DFT results

formula; case; theory; remark; energy of reaction with all species adsorbed separately [eV]
reaction Ru(dmbd)(CO)3* → Ru(CH3C(CH)C(CH2)CH3)(CO)3* + H* on Ru(10-15); dmbd: 2,3-dimethylbutadiene; r²SCAN+rVV10//rev-vdW-DF2; this method puts whole depositions too far uphill; -1.54
F-transfer step from adsorbed Mo(PF)F2 to the Mo(110) surface, Mo(PF)F2* → Mo(PF)F* + F*; -; r²SCAN+rVV10//rev-vdW-DF2; this method puts whole depositions too far uphill; -0.34